DFT results

gaseous SiHClBrI, name: bromochloroiodosilane | B2GP-PLYP-D3(BJ)//ωB97X-D3(BJ) (remark: not checked against measurements) | electron affinity (adiabatic) 1.05 eV | first VDE of the corresponding monoanion 2.60 eV
gaseous TiCl(NEtMe), name: chloro(ethylmethylamido)titanium | ωB97M-V//ωB97X-D3(BJ) (remark: not checked against measurements) | AEA with rearrangement upon electron attachment 0.74 eV
gaseous CS, name: carbon monosulfide | PBE0-D3(BJ)//ωB97X-D3(BJ) (remark: not checked against measurements) | electron affinity (adiabatic) 0.29 eV | first VDE of the corresponding monoanion 0.45 eV
gaseous C2F3Cl, name: chlorotrifluoroethylene | PBE0-D3(BJ)//ωB97X-D3(BJ) (remark: this method's mean absolute error is over its lab check's limit) | electron affinity (adiabatic) 0.23 eV
gaseous Si(NEt2), name: (diethylamido)silicon | PBE0-D3(BJ)//ωB97X-D3(BJ) (remark: not checked against measurements; a ground state's spin is unsure; more diffuse functions might bind the anion more) | electron affinity (adiabatic) 0.24 eV | first VDE of the corresponding monoanion 0.30 eV
gaseous InH(SMe), name: hydrido(methanethiolato)indium | ωB97M-V//ωB97X-D3(BJ) (remark: not checked against measurements) | electron affinity (adiabatic) 1.93 eV
gaseous GeH3(OH), name: hydroxygermane | r2SCAN-D4//ωB97X-D3(BJ) (remark: not checked against measurements; the ion is at best metastable) | electron affinity (adiabatic) -0.53 eV | first VDE of the corresponding monoanion 0.81 eV
gaseous SiH3SiH2SiH2 | ωB97M-V//ωB97X-D3(BJ) (remark: not checked against measurements) | electron affinity (adiabatic) 2.07 eV